Simulation summary

LAK run on zinc-blende magnesium telluride, +2% strain along the [001] axis, no transverse cell relaxation finished: strain-induced change in total energy = 2.120 meV per atom, tension-positive uniaxial stress = 0.979 GPa